First-principles data

| Crystal | Space group | System | Theory | Result |
|---|---|---|---|---|
| Ru | #229 | - | DFT-PBE | electronic density of states near the Fermi level (within about 0.2 eV) 2.010 states/eV per atom; total energy relative to the hexagonal close-packed (A3) phase 625.0 meV per atom |
| 6H-CdI2 | #164 | (0001) biaxial strain, ε∥ = +3%, ε⊥ = 0 | PBE+D3(BJ) | ⟨dNN⟩ 3.032 Å; distance from cadmium to the closest atom in its first coordination shell 3.032 Å; d_max from Cd to its first coordination shell 3.032 Å |